Simulation summary

| compound | system | functional | remark | ²⁹Si isotropic hyperfine coupling constant [MHz] | anisotropic part b of the silicon-29 hyperfine interaction (where A∥ = a + 2b) [MHz] |
|---|---|---|---|---|---|
| Si (silicon) | divacancy (VSi–VSi), charge -1, spin 1/2, about Cs symmetry, nucleus: Si with 3 Si at 2.36 to 2.40 Å, 3.58 Å from the atom with the most spin, mean of 2 alike | DD-PBE0 on HSE06 geometries | the ground state is unsure; may not be the lowest state of this charge; may be spin-contaminated; not the lowest state that a search found; the isotropic part lacks core polarization | -319 | -17.0 |